Calculated properties

crystal	symmetry	system	functional	remark	result
MgCuP	Pnma	H at an interstitial site, in the growth regime where the defect forms most readily	r2SCAN with HSE06 band edges	-	formation energy with Fermi level at valence band top (charge +1) 1.70 eV; formation energy with Fermi level at valence band top (charge 0) 2.19 eV; formation energy with Fermi level at valence band top (charge -1) 2.80 eV
CaIn₂S₄	Cccm	Mg substitutional on In, in the growth regime where the defect forms most readily	r2SCAN with HSE06 band edges	further charges may be stable	formation energy with Fermi level at valence band top (charge 0) 1.51 eV; formation energy with Fermi level at valence band top (charge -1) 2.13 eV
In3AlSb4	I-42m	Mg on In's site, site 2a at 0 0 0, in the growth that favours it most	r2SCAN+rVV10 with HSE06 band edges	-	formation energy with Fermi level at valence band top (charge 0) 0.64 eV; formation energy with Fermi level at valence band top (charge -1) 0.65 eV
Cu₂ZnIn₂S₅	Cm	Al substitutional on Zn, in the growth regime where the defect forms most readily	r2SCAN with HSE06 band edges	-	formation energy with Fermi level at valence band top (charge +1) -0.39 eV; formation energy with Fermi level at valence band top (charge 0) 0.75 eV; formation energy with Fermi level at valence band top (charge -1) 2.64 eV
La3CuGeSe7	P63	Ge vacancy, in the growth that favours it most	r2SCAN+rVV10 with HSE06 band edges	-	formation energy with Fermi level at valence band top (charge +2) 1.05 eV; formation energy with Fermi level at valence band top (charge +1) 1.60 eV; formation energy with Fermi level at valence band top (charge 0) 2.46 eV; formation energy with Fermi level at valence band top (charge -1) 3.74 eV; formation energy with Fermi level at valence band top (charge -2) 4.32 eV; formation energy with Fermi level at valence band top (charge -4) 7.25 eV
Tl2HfSe3	P21/m	interstitial Hf, in the growth that favours it most	r2SCAN+rVV10 with HSE06 band edges	further charges may be stable	formation energy with Fermi level at valence band top (charge +4) 1.56 eV; formation energy with Fermi level at valence band top (charge +3) 1.67 eV; formation energy with Fermi level at valence band top (charge +2) 2.04 eV; formation energy with Fermi level at valence band top (charge +1) 2.94 eV
BS2	P21/c	P on S's site, site 4e at 0.39 0.74 0.78, in the growth that favours it most	r2SCAN+rVV10 with HSE06 band edges	-	formation energy with Fermi level at valence band top (charge +1) 0.90 eV; formation energy with Fermi level at valence band top (charge 0) 1.32 eV; formation energy with Fermi level at valence band top (charge -1) 3.37 eV
beta-BeO	-	Cl substitutional on O, in the growth regime where the defect forms most readily	r2SCAN with HSE06 band edges	-	formation energy with Fermi level at valence band top (charge +1) -1.88 eV; formation energy with Fermi level at valence band top (charge -1) 14.13 eV
BaSr₃O₄	Cmmm	vacant Sr site, 4f site at (0.25, 0.25, 0.5), at the chemical potential limit giving the lowest defect formation energy	r2SCAN with HSE06 band edges	further charges may be stable	formation energy with Fermi level at valence band top (charge -1) 3.28 eV; formation energy with Fermi level at valence band top (charge -2) 4.35 eV
BaY₂Si₂O₇F₂	P1̄	Al substitutional on Si, Wyckoff 2i, x = 0.27, y = 0.93, z = 0.22, growth conditions giving the defect its lowest formation energy	r2SCAN with HSE06 band edges	further charges may be stable	formation energy with Fermi level at valence band top (charge 0) 1.78 eV; formation energy with Fermi level at valence band top (charge -1) 3.23 eV
BaPd(PO₄)₂	C2/m	native Pd interstitial, in equilibrium with the host's decomposition products	r2SCAN with HSE06 band edges	further charges may be stable	formation energy with Fermi level at valence band top (charge +2) 0.16 eV; formation energy with Fermi level at valence band top (charge +1) 1.40 eV; formation energy with Fermi level at valence band top (charge 0) 3.62 eV
MgZnSe₂	P4̄m2	vacant Zn site, in the growth regime where the defect forms most readily	r2SCAN+rVV10 with HSE06 band edges	-	formation energy with Fermi level at valence band top (charge +2) 1.47 eV; formation energy with Fermi level at valence band top (charge -1) 3.09 eV; formation energy with Fermi level at valence band top (charge -2) 4.57 eV
Bi₃Ga₅O₁₂	Ia3̄d	vacant Bi site, in the growth regime where the defect forms most readily	r2SCAN with HSE06 band edges	-	formation energy with Fermi level at valence band top (charge -1) 6.26 eV; formation energy with Fermi level at valence band top (charge -3) 6.79 eV
CaGa₂Se₄	I422	N substitutional on Se, in the growth regime where the defect forms most readily	r2SCAN+rVV10 with HSE06 band edges	-	formation energy with Fermi level at valence band top (charge +1) 2.75 eV; formation energy with Fermi level at valence band top (charge 0) 3.08 eV; formation energy with Fermi level at valence band top (charge -1) 3.73 eV
PtGeSe	Pca2₁	I substitutional on Se, in the growth regime where the defect forms most readily	r2SCAN with HSE06 band edges	further charges may be stable	formation energy with Fermi level at valence band top (charge +1) 1.04 eV; formation energy with Fermi level at valence band top (charge 0) 1.89 eV
Ag₂MgSiS₄	I4̄	Al substitutional on Mg, in the growth regime where the defect forms most readily	r2SCAN with HSE06 band edges	further charges may be stable	formation energy with Fermi level at valence band top (charge +1) -0.83 eV; formation energy with Fermi level at valence band top (charge -1) 4.91 eV